DFT results

Task: estimate the r²SCAN result for Ag2Ti4O9 in C2/m.
Answer: depth of the self-trapped electron's level 0.95 eV and electron self-trapping energy 0.26 eV

Task: estimate the r²SCAN result for tetragonal spinel lithium zinc niobate in P4322.
Answer: depth of the self-trapped electron's level 1.08 eV, electron self-trapping energy 0.19 eV and depth of the level of an electron self-trapped on Nb 1.08 eV

Q: What does r²SCAN give for lithium orthotantalate in P2/c?
A: The depth of the self-trapped electron's level is 2.38 eV and the electron self-trapping energy is 0.98 eV.

Task: estimate the r²SCAN result for α-magnesium pyrovanadate.
Answer: depth of the self-trapped electron's level 1.78 eV, electron self-trapping energy 0.86 eV and self-trapping energy of an electron on a metal or metalloid 0.86 eV

Q: What does r²SCAN give for wolframite-type scandium tantalate in P2/c?
A: The depth of the self-trapped electron's level is 1.19 eV, the electron self-trapping energy is 0.41 eV and the depth of the level of an electron self-trapped on Ta is 1.19 eV.

Q: What does r²SCAN give for Al2SeO6 in Pnnm?
A: The depth of the self-trapped electron's level is 2.48 eV and the electron self-trapping energy is 1.11 eV.

Q: What does r²SCAN give for M-neodymium tantalate?
A: The depth of the self-trapped electron's level is 1.60 eV and the electron self-trapping energy is 0.58 eV.

Q: What does r²SCAN give for Sr5Nb4O15 in P-3c1?
A: The depth of the self-trapped electron's level is 0.96 eV and the electron self-trapping energy is 0.28 eV.

Task: estimate the r²SCAN result for TiNbSbO6 in P-1.
Answer: depth of the self-trapped electron's level 0.72 eV, electron self-trapping energy 0.28 eV and depth of the level of an electron self-trapped on Ti 0.72 eV

Q: What does r²SCAN give for double perovskite Sr2LuNbO6?
A: The depth of the self-trapped electron's level is 1.13 eV, the electron self-trapping energy is 0.30 eV and the depth of the level of an electron self-trapped on Nb is 1.13 eV.

Task: estimate the r²SCAN result for monoclinic Y2MoO6.
Answer: depth of the self-trapped electron's level 1.67 eV, electron self-trapping energy 0.76 eV and self-trapping energy of an electron on a metal or metalloid 0.76 eV

Task: estimate the r²SCAN result for Sr2ScSbO6 in P21/c.
Answer: depth of the self-trapped electron's level 2.10 eV, electron self-trapping energy 0.66 eV and self-trapping energy of an electron on a metal or metalloid 0.66 eV